Calculated properties

Q: What does r²SCAN give for hexagonal ZrTi2C [P63/mmc] (remark: doubtful: it includes the strain energy of another functional's geometry)?
A: The formation enthalpy is -0.5 eV atom⁻¹.

Task: estimate the GGA-PBEsol result for monoclinic HfWO4 [P21].
Answer: formation enthalpy -2.6 eV atom⁻¹

Q: What does EAM (force field) give for the (10-10) surface of L11 PtCu [R-3m] (6.3 Å film)?
A: The surface energy per unit area is 2.6 J/m^2.

Task: estimate the PET-OMAD-S (machine-learned potential) result for orthorhombic HfZrGa [Ima2].
Answer: compression modulus 106 GPa